DFT results

Task: estimate the r2SCAN+rVV10 result for Cr2WSe5 (C2/m) (remark: the magnetic order is undecided).
Answer: net moment 0.74 μB/atom

Task: estimate the r2SCAN+U result for NiGeWO6 (P2/c).
Answer: net moment 0.00 μB/atom

Q: What does r2SCAN+rVV10 give for RbInO2 (I-42d)?
A: The net moment is 0.00 μB/atom.

Q: What does r2SCAN give for MgMnSn (P4/nmm)?
A: The net moment is 0.00 μB/atom.

Q: What does r2SCAN give for Mn2GaSi (P-31m)?
A: The net moment is 1.44 μB/atom.

Task: estimate the r2SCAN+U+rVV10 result for CrNbO5 (Pnma).
Answer: net moment 0.14 μB/atom

Q: What does r2SCAN+rVV10 give for Mg3NTe2 (R-3m)?
A: The net moment is 0.00 μB/atom.

Q: What does r2SCAN give for CsHgTeO3 (R-3m)?
A: The net moment is 0.00 μB/atom.

Q: What does r2SCAN+rVV10 give for AuTaSe (P-3) (remark: the magnetic order is undecided)?
A: The net moment is 0.00 μB/atom.

Q: What does r2SCAN give for NaMoRe2O6 (P-1)?
A: The net moment is 0.00 μB/atom.

Q: What does r2SCAN give for LuRu2Si2 (I4/mmm)?
A: The net moment is 0.00 μB/atom.

Task: estimate the r2SCAN result for Nb5Fe4Pd (C2/m).
Answer: net moment 0.00 μB/atom

Q: What does r2SCAN+rVV10 give for Y2Rh3AuHg2 (P-4m2)?
A: The net moment is 0.00 μB/atom.

Q: What does r2SCAN give for Ba4CuO4 (P4/nmm)?
A: The net moment is 0.00 μB/atom.

Q: What does r2SCAN give for Fe2AlGe (Fm-3m)?
A: The net moment is 0.00 μB/atom.

Task: estimate the r2SCAN result for TaW2N5 (P3).
Answer: net moment 0.00 μB/atom